With r²SCAN, we obtain for Pt8Au [Immm] an average volume per atom of 15.5 Å³ per atom.
Calculations on a (010)-oriented surface of ordered Cd0.75Zn0.25Se0.75Te0.25 [Cm] (8.6 Å thin film) with HSE yield a surface energy per unit area of 0.22 J m-2.
Calculations on a gadolinium atom occupying a cadmium lattice site in wurtz-stannite Cu2CdSiS4 (1/4 substitution) with HSE yield a computed width of the largest electronic gap close to EF of 2.219 eV and a computed HOMO-LUMO gap of 0.000 eV. Experiment gives undoped Cu2CdSiS4 (orthorhombic, Pmn21) a band gap of 2.45 eV.
Calculations on a two-dimensional crystal of CrPd2O6 [C2/m] (3-layer stack) with r2SCAN+rVV10 yield a highest spin magnetic moment among all atomic sites of 1.937 μ_B.
Calculations on Hf3Zr3GaBi2 [P-62m] with GGA-PBEsol yield a heat of formation of -0.45 eV atom⁻¹.
With PBEsol+D3(BJ), we obtain for the (100) surface of InGa2As2Sb [Imm2] (8.4 Å film) a computed band gap of 0.87 eV.
Calculations on a selenium atom occupying a sulfur lattice site (next to 1 Mg and 3 Ti) in Mg2ScTi3S8 [R-3m] (1/16 substitution) with SevenNet-l3i5 (machine-learned potential) yield a substitution energy E_sub of 0.37 eV.
Calculations on the (11-20) surface of TiCu2Al4 [R3m] (4.2 Å film) with EAM (force field) yield a surface energy per unit area of 1.33 J m-2.
With GGA-PBEsol, we obtain for a zinc atom occupying a germanium lattice site in ScAlGe [I4/mmm] (1/10 substitution) a substitution energy E_sub of 0.66 eV.
Calculations on a (100)-oriented surface of CaAg2SiSe4 [I222] (3.5 Å thin film) with r²SCAN yield an electron affinity of 3.61 eV.
Calculations on a neutral vacant manganese site in HMnOCl [Cmc21] (supercell of 32 atoms) with r²SCAN yield an average outward displacement of the defect's nearest neighbors of 0.342 Å and a displacement d_max of the most displaced host atom of 0.637 Å.
With r²SCAN, we obtain for Mg substituting for In in Ca5In [P4/mmm] (1 in 4) a substitution energy E_sub of 0.97 eV.
Calculations on a sulfur atom occupying a nitrogen lattice site in manganese(II) carbodiimide (MnCN2) [R-3m] (1/16 substitution) with HSE (remark: doubtful) yield a total magnetic moment per cell of 0.000 μ_B and a highest spin magnetic moment among all atomic sites of 4.519 μ_B.
Calculations on a (10-10)-oriented surface of FeCo5 [P-62m] (7.4 Å thin film) with HSE (remark: doubtful: it includes the strain energy of another functional's geometry) yield a surface energy per unit area of 1.45 J m-2.
Calculations on a silicon atom occupying a carbon lattice site (5-fold site) in ordered Cs0.5Na0.5C [Pbcm] (1/16 substitution) with vdW-DF-cx (remark: doubtful: it includes the strain energy of another functional's geometry) yield a substitution energy E_sub of 1.27 eV.
With DFT-LDA, we obtain for a (001)-oriented surface of Nb2MoGe6 [C222] (13.4 Å thin film) (remark: doubtful: it includes the strain energy of another functional's geometry) a surface energy per unit area of 1.95 J m-2.
With r²SCAN, we obtain for a (010)-oriented surface of La3Ru2Cu4 [C2/m] (8.4 Å thin film) a surface energy per unit area of 1.03 J m-2.
Calculations on RhPdNiAl [F-43m] with r²SCAN yield a D(E) averaged from about 0.2 eV below to about 0.2 eV above EF of 0.980 states/eV per atom, an average electron speed at the Fermi level of 1.828 10⁵ m/s, a spin polarization P close to the Fermi level of -81.12 % and a highest spin magnetic moment among all atomic sites of 0.813 μ_B.
With GGA-PBEsol, we obtain for MnAlSi [P4/nmm] a transverse elastic wave velocity in the polycrystal of 3.980 km/s and a Debye temperature from elastic constants of 553.7 K.
Calculations on a (110)-oriented surface of Sr3NiAg [C2/m] (12.0 Å thin film) with WC (remark: doubtful: it includes the strain energy of another functional's geometry) yield a surface energy per unit area of 0.84 J m-2.
Calculations on a neutral zinc antisite on the palladium site (site 1 of 7) in Pd14ZnAs [Amm2] (supercell of 32 atoms) with optB88-vdW yield a D(E) averaged from about 0.4 eV below to about 0.4 eV above EF of 1.031 states/eV per atom.
With rVV10, we obtain for ZrSiS4 [P2/m] a modulus of rigidity (Hill average) of 21.38 GPa, a Hill Young's modulus EH of 54.36 GPa, a SiS2–ZrS2 mixing energy (P-3m1 endmembers as reference) of 130.1 meV per atom and a VRH Poisson's ratio of 0.271.
With SevenNet-l3i5 (machine-learned potential), we obtain for a (11-20)-oriented surface of CrRu3 [P-6m2] (4.0 Å thin film) a surface energy per unit area of 2.36 J m-2.
With r²SCAN, we obtain for a (010)-oriented surface of HfSiC2 [Pmc21] (12.4 Å thin film) a surface energy per unit area of 2.24 J m-2.